Relaxed structures from a DFT study of one Sr atom on free-standing monolayer 1H-MoSe2 with two neighbouring empty Se columns

They can include metastable forms and reference structures, such as a clean host or a free molecule. Learned potentials proposed many of the starting structures, and made any amorphous part.

A slab (Mo27Se50Sr), relaxed in r2SCAN+rVV10:
78
Lattice="14.8664 8.5831 0 -14.8664 8.5831 0 0 0 17" pbc="T T F"
Se 4.184 4.387 6.306
Se -9.011 10.022 6.315
Se -2.273 15.765 6.326
Se 0.743 0.533 6.354
Se -5.747 4.336 6.4
Se -2.389 4.344 6.367
Se 7.506 4.333 6.387
Se -0.763 7.128 6.41
Se 2.517 7.114 6.418
Se -7.481 7.199 6.428
Se -4.097 7.179 6.391
Se 5.864 7.231 6.372
Se 9.215 7.223 6.378
Se -10.987 7.308 6.437
Se -5.709 10.029 6.367
Se -2.395 10.015 6.38
Se 0.896 10.009 6.393
Se 4.173 10.053 6.389
Se 7.511 10.093 6.385
Se 10.957 10.08 6.4
Se -4.034 12.895 6.363
Se -0.706 12.916 6.35
Se 2.469 12.962 6.393
Se 5.743 12.958 6.423
Se 0.834 4.055 6.465
Mo 4.445 2.594 7.995
Mo 5.839 5.329 8.023
Mo -5.753 8.144 8.045
Mo 4.189 8.137 8.043
Mo 10.925 8.145 8.016
Mo 7.533 8.176 8.024
Mo -7.352 10.97 8.026
Mo -4.05 10.984 8.025
Mo -0.746 10.983 8.038
Mo 9.186 11.013 8.041
Mo -2.35 13.841 8.014
Mo -5.676 13.876 8.013
Mo 0.838 13.927 8.045
Mo -0.495 16.257 8.026
Mo 0.076 2.265 8.102
Mo -2.245 2.554 8.062
Mo -0.764 5.231 8.084
Mo 2.548 5.17 8.053
Mo -7.43 5.278 8.055
Mo -4.101 5.29 8.056
Mo -12.843 7.755 8.095
Mo -2.425 8.114 8.052
Mo 0.873 8.106 8.055
Mo -9.178 8.194 8.053
Mo 2.518 10.999 8.053
Mo 5.816 11.016 8.05
Mo 4.056 13.933 8.079
Se 0.855 4.074 9.739
Se -5.749 4.324 9.7
Se 7.524 4.344 9.652
Se 2.528 7.125 9.684
Se -7.468 7.203 9.676
Se -4.104 7.189 9.71
Se -0.769 7.159 9.719
Se 5.883 7.228 9.683
Se 9.219 7.215 9.653
Se -8.987 10.044 9.746
Se -5.701 10.048 9.692
Se -2.406 10.036 9.694
Se 0.885 10.017 9.703
Se 4.176 10.043 9.707
Se 10.944 10.05 9.68
Se 7.52 10.072 9.69
Se -4.036 12.904 9.666
Se -0.732 12.923 9.712
Se 2.444 12.949 9.724
Se 5.761 12.939 9.7
Se -2.309 15.743 9.693
Se -2.418 4.336 9.766
Se 4.223 4.4 9.75
Se -10.955 7.312 9.755
Se 0.533 0.429 9.867
Sr 2.977 1.789 10.694

A slab (Mo27Se50Sr), relaxed in r2SCAN+rVV10:
78
Lattice="14.8664 8.5831 0 -14.8664 8.5831 0 0 0 17" pbc="T T F"
Se 0.821 0.538 6.123
Se 4.163 4.332 6.114
Se -2.419 4.355 6.122
Se -9.063 10.026 6.135
Se 0.801 4.113 6.17
Se -5.748 4.33 6.191
Se 7.483 4.325 6.204
Se 2.513 7.113 6.194
Se -10.91 7.24 6.163
Se -7.483 7.213 6.228
Se -4.115 7.2 6.181
Se -0.786 7.175 6.171
Se 5.858 7.195 6.185
Se 9.214 7.22 6.218
Se 0.88 10.026 6.182
Se 4.18 10.027 6.182
Se -5.738 10.05 6.191
Se -2.417 10.058 6.186
Se 7.516 10.06 6.191
Se 10.943 10.075 6.202
Se -4.051 12.924 6.194
Se 2.516 12.923 6.157
Se 5.797 12.92 6.194
Se -0.722 12.964 6.187
Se -2.295 15.795 6.151
Mo 0.107 2.346 7.804
Mo 4.337 2.526 7.826
Mo -2.238 2.575 7.823
Mo 2.529 5.157 7.823
Mo -7.419 5.275 7.847
Mo -4.103 5.298 7.837
Mo -0.79 5.263 7.825
Mo 5.802 5.289 7.835
Mo -12.74 7.654 7.806
Mo -2.439 8.137 7.836
Mo 0.862 8.111 7.831
Mo 4.181 8.115 7.835
Mo -5.763 8.152 7.848
Mo 7.518 8.155 7.846
Mo -7.409 10.966 7.844
Mo -4.072 11.011 7.846
Mo -0.749 10.997 7.84
Mo 2.524 10.979 7.839
Mo 5.827 10.998 7.844
Mo 9.182 11.01 7.844
Mo -5.702 13.87 7.847
Mo -2.389 13.898 7.847
Mo 0.964 13.946 7.822
Mo 4.129 13.886 7.847
Mo -0.487 16.332 7.8
Mo -9.193 8.197 7.852
Mo 10.929 8.167 7.851
Se 0.836 0.571 9.504
Se 0.804 4.107 9.46
Se -5.739 4.332 9.493
Se -2.405 4.349 9.531
Se 4.149 4.329 9.54
Se 7.473 4.328 9.48
Se 2.509 7.102 9.461
Se -10.957 7.233 9.53
Se -7.479 7.21 9.472
Se -4.105 7.194 9.499
Se -0.781 7.164 9.487
Se 5.848 7.189 9.493
Se 9.21 7.218 9.479
Se -9.078 10.042 9.548
Se -2.417 10.045 9.494
Se 0.881 10.007 9.489
Se 4.179 10.016 9.495
Se -5.74 10.052 9.502
Se 7.517 10.061 9.498
Se 10.956 10.089 9.477
Se -4.057 12.921 9.5
Se -0.724 12.947 9.493
Se 2.522 12.909 9.518
Se 5.803 12.915 9.497
Se -2.248 15.807 9.535
Sr 0.891 15.154 10.886

A slab (Mo27Se50Sr), relaxed in r2SCAN+rVV10:
78
Lattice="14.8664 8.5831 0 -14.8664 8.5831 0 0 0 17" pbc="T T F"
Se -2.448 4.387 6.306
Se -10.858 7.182 6.326
Se 10.746 10.022 6.314
Se -5.771 4.334 6.386
Se 4.125 4.344 6.367
Se 7.483 4.336 6.401
Se -0.781 7.114 6.419
Se 2.498 7.128 6.411
Se -7.48 7.223 6.379
Se -4.128 7.232 6.372
Se 5.832 7.179 6.391
Se 9.217 7.199 6.428
Se -13.873 9.115 6.353
Se 0.839 10.008 6.394
Se 4.13 10.015 6.38
Se 7.444 10.029 6.367
Se -9.221 10.081 6.4
Se -5.775 10.093 6.386
Se -2.437 10.053 6.391
Se 2.441 12.916 6.35
Se 5.768 12.895 6.363
Se -4.007 12.958 6.424
Se -0.734 12.962 6.393
Se -2.144 15.892 6.437
Se 0.903 4.054 6.465
Mo -2.71 2.594 7.995
Mo -7.456 5.293 8.013
Mo -4.104 5.329 8.023
Mo -12.636 7.674 8.026
Mo -9.19 8.146 8.017
Mo -2.453 8.137 8.044
Mo 7.488 8.145 8.045
Mo -5.797 8.176 8.025
Mo -7.45 11.013 8.042
Mo 2.482 10.983 8.039
Mo 5.786 10.984 8.024
Mo 9.087 10.971 8.025
Mo 4.085 13.842 8.014
Mo 0.897 13.927 8.045
Mo 1.66 2.263 8.101
Mo 3.98 2.554 8.062
Mo -0.812 5.169 8.053
Mo 2.5 5.23 8.084
Mo 5.837 5.29 8.056
Mo 0.863 8.106 8.056
Mo 4.16 8.114 8.053
Mo 10.913 8.194 8.053
Mo -4.08 11.016 8.051
Mo -0.783 11 8.054
Mo -5.7 13.861 8.055
Mo -2.32 13.934 8.08
Mo -0.288 16.339 8.093
Se 0.881 4.072 9.739
Se -5.789 4.345 9.651
Se 7.485 4.324 9.701
Se -0.792 7.124 9.684
Se -10.822 7.16 9.693
Se -7.484 7.215 9.653
Se -4.147 7.228 9.684
Se 2.505 7.158 9.72
Se 5.84 7.189 9.711
Se 9.204 7.204 9.676
Se -2.44 10.043 9.708
Se 0.851 10.017 9.704
Se 4.142 10.036 9.694
Se 7.436 10.048 9.692
Se 10.72 10.044 9.746
Se -9.209 10.05 9.681
Se -5.784 10.072 9.691
Se -4.025 12.94 9.701
Se -0.708 12.95 9.725
Se 2.467 12.924 9.713
Se 5.771 12.904 9.666
Se 4.154 4.336 9.767
Se -2.488 4.4 9.75
Se -2.176 15.897 9.754
Se -13.665 9.012 9.867
Sr -1.242 1.79 10.694

A slab (Mo27Se50Sr), relaxed in r2SCAN+rVV10:
78
Lattice="14.8664 8.5831 0 -14.8664 8.5831 0 0 0 17" pbc="T T F"
Se 4.098 4.291 6.606
Se 7.453 4.311 6.636
Se -10.746 7.147 6.56
Se 5.777 7.122 6.633
Se -7.407 7.173 6.64
Se -4.086 7.381 6.557
Se -13.828 9.047 6.587
Se 7.36 9.925 6.556
Se -9.209 10.047 6.633
Se 4.121 10.016 6.628
Se -5.776 10.117 6.631
Se -2.411 10.128 6.634
Se 0.863 10.05 6.635
Se 5.866 12.868 6.616
Se -0.738 12.982 6.607
Se 2.478 12.963 6.623
Se 0.882 4.049 6.738
Se -5.595 4.242 6.734
Se -2.376 4.45 6.668
Se 2.488 7.118 6.659
Se 9.151 7.146 6.67
Se -0.767 7.191 6.682
Se 10.786 9.925 6.688
Se -4.021 12.967 6.665
Se -2.159 15.879 6.71
Mo 1.658 2.199 8.338
Mo 3.976 2.488 8.297
Mo -7.357 5.24 8.276
Mo 2.502 5.205 8.329
Mo 5.796 5.239 8.297
Mo -3.999 5.651 8.308
Mo -12.497 7.704 8.264
Mo -9.125 8.123 8.263
Mo 4.141 8.098 8.297
Mo 7.415 8.077 8.302
Mo -5.759 8.207 8.276
Mo -2.442 8.242 8.305
Mo 0.878 8.152 8.308
Mo 8.901 10.724 8.305
Mo 5.796 10.949 8.275
Mo -7.466 11.002 8.28
Mo -4.077 11.049 8.297
Mo -0.757 11.05 8.298
Mo 2.496 11.01 8.281
Mo -5.742 13.83 8.304
Mo 4.198 13.842 8.261
Mo -2.329 13.914 8.328
Mo 0.82 13.958 8.289
Mo -0.229 16.237 8.342
Mo -3.624 3.138 8.378
Mo -0.728 5.289 8.357
Mo 10.825 8.027 8.35
Se -5.604 4.242 9.867
Se -10.724 7.134 9.949
Se -7.417 7.18 9.9
Se -9.199 10.023 9.925
Se 4.123 10.035 9.937
Se -5.792 10.107 9.934
Se -7.419 12.874 9.948
Se 5.853 12.874 9.922
Se 2.497 12.97 9.927
Se 0.898 4.057 9.988
Se 4.132 4.276 10.008
Se 2.5 7.146 9.964
Se 5.773 7.122 9.963
Se 9.1 7.113 9.967
Se -0.765 7.25 9.965
Se -4.119 7.42 10.023
Se 7.313 9.933 10.021
Se -2.414 10.136 9.965
Se 0.878 10.069 9.954
Se -4.04 12.946 9.954
Se -0.706 12.967 10.002
Se -2.161 15.867 10.008
Se -2.435 4.602 10.093
Se -13.63 8.953 10.11
Se 10.63 9.888 10.053
Sr -1.306 1.819 10.444

A slab (Mo27Se50Sr), relaxed in r2SCAN+rVV10:
78
Lattice="14.8664 8.5831 0 -14.8664 8.5831 0 0 0 17" pbc="T T F"
Se -5.623 9.926 6.55
Se 0.697 0.463 6.582
Se -5.718 4.311 6.629
Se -2.363 4.291 6.6
Se -4.042 7.123 6.626
Se 9.143 7.172 6.634
Se 5.822 7.377 6.551
Se -2.385 10.016 6.622
Se 10.946 10.046 6.629
Se 0.874 10.051 6.628
Se 4.147 10.127 6.627
Se 7.512 10.116 6.624
Se -4.129 12.869 6.611
Se -0.742 12.964 6.618
Se 2.474 12.984 6.602
Se -2.384 15.73 6.556
Se 0.853 4.051 6.731
Se 7.335 4.244 6.729
Se 4.111 4.443 6.663
Se -7.418 7.147 6.666
Se -0.752 7.118 6.652
Se 2.503 7.19 6.675
Se -10.972 7.299 6.706
Se -9.045 9.928 6.679
Se 5.757 12.967 6.657
Mo 0.081 2.2 8.333
Mo -2.238 2.49 8.292
Mo -7.39 5.247 8.296
Mo -4.062 5.239 8.29
Mo -0.767 5.205 8.323
Mo 5.733 5.644 8.301
Mo -12.902 7.656 8.338
Mo -9.092 8.034 8.345
Mo -5.68 8.078 8.295
Mo -2.405 8.098 8.291
Mo 10.861 8.122 8.258
Mo 0.858 8.152 8.3
Mo 4.177 8.24 8.298
Mo 7.495 8.206 8.269
Mo -7.167 10.725 8.298
Mo -4.06 10.949 8.269
Mo -0.76 11.01 8.275
Mo 5.813 11.048 8.29
Mo 9.202 11.002 8.274
Mo 2.493 11.05 8.291
Mo -5.773 13.822 8.271
Mo -2.462 13.842 8.257
Mo 4.065 13.916 8.321
Mo 0.916 13.958 8.284
Mo -0.635 16.289 8.26
Mo 5.352 3.129 8.377
Mo 2.464 5.289 8.352
Se 7.337 4.24 9.861
Se -5.713 4.291 9.941
Se 9.152 7.179 9.895
Se -2.387 10.035 9.93
Se 10.935 10.024 9.919
Se 0.859 10.069 9.947
Se 7.527 10.106 9.927
Se -4.118 12.873 9.918
Se 5.776 12.945 9.948
Se -0.761 12.969 9.922
Se -2.408 15.717 9.945
Se 0.838 4.059 9.982
Se -2.397 4.276 10.002
Se -7.366 7.113 9.958
Se -4.038 7.122 9.956
Se -0.765 7.147 9.957
Se -10.969 7.285 10.002
Se 2.5 7.251 9.957
Se 5.854 7.417 10.015
Se -5.577 9.933 10.014
Se 4.15 10.135 9.957
Se 2.443 12.968 9.996
Se 0.5 0.372 10.105
Se 4.167 4.603 10.09
Se -8.89 9.886 10.054
Sr 3.043 1.817 10.45

A slab (Mo27Se50Sr), relaxed in r2SCAN+rVV10:
78
Lattice="14.8664 8.5831 0 -14.8664 8.5831 0 0 0 17" pbc="T T F"
Se -5.549 9.915 6.747
Se 0.623 0.416 6.755
Se -5.732 4.306 6.843
Se -2.41 4.298 6.786
Se 4.116 4.458 6.842
Se -4.032 7.118 6.831
Se -0.758 7.132 6.847
Se 2.495 7.235 6.829
Se 5.826 7.397 6.753
Se -8.926 9.933 6.824
Se -2.368 10.019 6.841
Se 10.894 10.033 6.842
Se 0.867 10.062 6.841
Se 4.146 10.127 6.838
Se 7.502 10.11 6.845
Se -4.105 12.872 6.847
Se -0.758 12.96 6.84
Se 2.467 12.966 6.8
Se -2.404 15.734 6.8
Se 0.808 4.039 6.889
Se 7.38 4.26 6.912
Se -7.387 7.142 6.856
Se 9.144 7.183 6.872
Se -10.968 7.288 6.859
Se 5.767 12.957 6.85
Sr 2.931 1.906 8.499
Mo -0.067 2.193 8.5
Mo -2.337 2.509 8.5
Mo -4.076 5.243 8.5
Mo -0.798 5.207 8.5
Mo -7.398 5.253 8.5
Mo 2.414 5.364 8.5
Mo 5.753 5.68 8.5
Mo -12.921 7.563 8.5
Mo -9.082 8.048 8.5
Mo -5.657 8.077 8.5
Mo -2.4 8.095 8.5
Mo 10.85 8.133 8.5
Mo 0.863 8.154 8.5
Mo 4.164 8.229 8.5
Mo 7.479 8.207 8.5
Mo -7.061 10.71 8.5
Mo -4.032 10.944 8.5
Mo -0.758 11.01 8.5
Mo 2.494 11.047 8.5
Mo 5.808 11.049 8.5
Mo 9.174 11.004 8.5
Mo -9.312 11.776 8.5
Mo -5.748 13.831 8.5
Mo -2.457 13.848 8.5
Mo 0.907 13.919 8.5
Mo 4.077 13.91 8.5
Mo -0.654 16.273 8.5
Se 0.808 4.039 10.111
Se 7.38 4.259 10.087
Se -7.387 7.142 10.144
Se 9.144 7.183 10.128
Se -10.968 7.288 10.141
Se 5.767 12.957 10.15
Se 0.623 0.416 10.245
Se -5.732 4.306 10.157
Se -2.409 4.298 10.214
Se 4.115 4.457 10.157
Se -4.032 7.118 10.169
Se -0.758 7.132 10.153
Se 2.495 7.235 10.171
Se 5.826 7.397 10.247
Se -8.926 9.934 10.175
Se -2.368 10.019 10.159
Se 10.894 10.034 10.159
Se 0.867 10.062 10.159
Se 4.146 10.127 10.162
Se 7.502 10.11 10.155
Se -4.105 12.872 10.153
Se -0.758 12.959 10.161
Se 2.467 12.966 10.2
Se -2.404 15.734 10.201
Se -5.549 9.915 10.253

A slab (Mo27Se50Sr), relaxed in r2SCAN+rVV10:
78
Lattice="14.8664 8.5831 0 -14.8664 8.5831 0 0 0 17" pbc="T T F"
Se 0.706 4.25 6.199
Se -2.476 4.332 6.214
Se -10.854 7.071 6.204
Se 10.907 10.055 6.244
Se 2.471 12.882 6.239
Se 4.017 4.154 6.298
Se -5.782 4.297 6.258
Se 7.434 4.295 6.285
Se 2.467 7.096 6.276
Se 5.811 7.105 6.281
Se -7.497 7.171 6.268
Se -4.163 7.201 6.261
Se -0.853 7.209 6.255
Se 9.248 7.196 6.292
Se -13.028 9.63 6.313
Se -9.273 9.99 6.292
Se 0.83 10.019 6.263
Se 4.148 9.973 6.263
Se 7.5 9.986 6.263
Se -5.819 10.067 6.28
Se -2.475 10.087 6.264
Se 5.797 12.828 6.252
Se -4.004 12.981 6.296
Se -0.696 12.997 6.273
Se -2.014 15.976 6.321
Mo 3.841 2.228 7.909
Mo -2.266 2.483 7.854
Mo 0.325 2.451 7.868
Mo -7.45 5.24 7.912
Mo 2.392 5.162 7.921
Mo 5.737 5.184 7.925
Mo -4.149 5.276 7.907
Mo -0.869 5.294 7.905
Mo -12.569 7.658 7.904
Mo -9.207 8.078 7.91
Mo -5.826 8.139 7.916
Mo 0.817 8.106 7.917
Mo 4.14 8.064 7.921
Mo 7.513 8.088 7.92
Mo -2.499 8.165 7.917
Mo 10.979 8.198 7.909
Mo 2.49 10.949 7.914
Mo 5.819 10.926 7.915
Mo -7.521 10.963 7.922
Mo -4.115 11.038 7.925
Mo -0.792 11.018 7.92
Mo 9.155 10.977 7.911
Mo 4.133 13.773 7.909
Mo -5.713 13.862 7.925
Mo -2.282 13.97 7.927
Mo 0.983 13.985 7.904
Mo -0.24 16.972 7.86
Se 1.693 0.985 9.531
Se 4.016 4.15 9.538
Se 9.253 7.201 9.544
Se -9.277 9.984 9.534
Se 10.929 10.069 9.548
Se -1.965 16.023 9.518
Se 0.686 4.217 9.608
Se -5.786 4.303 9.56
Se -2.47 4.307 9.566
Se 7.435 4.293 9.561
Se -10.856 7.072 9.61
Se 2.463 7.098 9.563
Se 5.812 7.109 9.562
Se -7.502 7.17 9.557
Se -4.164 7.194 9.565
Se -0.854 7.2 9.57
Se 0.835 10.017 9.57
Se 4.147 9.98 9.569
Se 7.499 9.992 9.567
Se -5.821 10.059 9.561
Se -2.472 10.081 9.576
Se 5.794 12.832 9.569
Se 2.471 12.889 9.577
Se -4.01 12.979 9.556
Se -0.681 12.995 9.562
Sr -1.06 1.634 10.801
